Simulation summary

Cu<sub>2</sub>NiSnSe<sub>4</sub> in C2, #5
functional: r2SCAN meta-GGA
shear modulus: 23.9 GPa
Young's modulus: 63.7 GPa
Poisson ratio: 0.33
density: 5.79 g/cm³
hydrostatic bulk modulus: 63.3 GPa
universal anisotropy index: 1.0

Y<sub>5</sub>ZrZn<sub>6</sub> in Cmmm, #65
functional: r2SCAN meta-GGA
shear modulus: 37.5 GPa
Young's modulus: 95.7 GPa
Poisson ratio: 0.27
density: 5.88 g/cm³
hydrostatic bulk modulus: 70.9 GPa
universal anisotropy index: 0.84